Computed values

r2SCAN + transition-state theory with r2SCAN vibrations predicts that YSi (Cmcm, No. 63) (exactly stoichiometric) (remark: this method missed its lab check on diffusion in compounds; a lower path may exist) has a Arrhenius activation energy at 300 °C of the net-transport (not tracer) diffusivity of whole formula units (along b) of 4.70 eV, a log10 of the net-transport (not tracer) diffusivity of whole formula units in cm²/s at 100 °C (along b) of -62.7, a log10 of the net-transport (not tracer) diffusivity of whole formula units in cm²/s at 300 °C (along b) of -40.5, a log10 of the net-transport (not tracer) diffusivity of whole formula units in cm²/s at 400 °C (along b) of -34.3, a prefactor of the net-transport (not tracer) diffusivity of whole formula units (along b) of 7 cm²/s and an activation volume of the net-transport (not tracer) diffusivity of whole formula units (along b) of 1.51 atomic volumes.